First-principles data

With PBEsol ΔSCF on r2SCAN+rVV10 geometries, we obtain for a C atom (bonded to 3 H and N; one of 6 alike) of intact adsorbed Al(NMe2)3 on amorphous SiO₂ bearing 4.1 OH groups per square nanometer (surface coverage 0.69 nm⁻²) (remark: its lab check passed, but had no case like this; one small patch, and a learned potential made the glass; the surface is metastable, as it has a lower form; at best metastable, as a reacted form is lower) an E_B(C 1s) (adsorbate-free surface E_vac = 0, calibrated to one experimental line) of 290.91 eV.
Calculations on an O atom (neighbours In at 2.09 Å (which has 5 O), In at 2.10 Å (5 O), In at 2.14 Å (5 O); 2.63 Å from the defect) at an O vacancy (charge +2; the missing O was bonded to 2 In and 2 Zn; nearest metals Zn at 2.2 Å, In at 2.4 Å, In at 2.4 Å, Ga at 3.0 Å and Zn at 3.5 Å) in InGaZnO₄ in the amorphous state with LAK ΔSCF on r2SCAN geometries (remark: not checked against measurements; a learned potential made the glass; includes a lasting rearrangement of the glass; without the cell's charged background, about 0.2 eV higher per unit of positive charge) yield an O 1s core-level binding energy shift relative to the O average in the defect-free film of -0.04 eV.